Simulation summary

crystal  case  theory  remark  result
an extra C atom in amorphous Ru37Ta37N26  in one cell, at the most stable site, with nearby atoms Ru 2.08, Ta 2.08, Ru 2.10, Ru 2.11, Ta 2.24, Ta 2.28 Å away, without zero-point energy  RPBE on rescaled r²SCAN geometries  not checked against measurements; a cell of the glass isn't fully settled; a learned potential made the glass  per-atom solution energy at the ground-state site, relative to diamond -0.49 eV
an extra Cl atom in amorphous Ta50N32O18  in one cell, at the most stable site, with nearby atoms Ta 2.45, Ta 2.47, Ta 2.60, O 2.68, O 2.70, O 2.79, O 2.80 Å away, without zero-point energy  PBEsol on rescaled r²SCAN geometries  not checked against measurements; a cell of the glass isn't fully settled; a most stable site has a host atom moved to another place, and a lower one may have been missed; a learned potential made the glass  solution energy E<sub>s</sub> per dissolved atom at the energetically preferred site, from Cl<sub>2</sub> gas -1.86 eV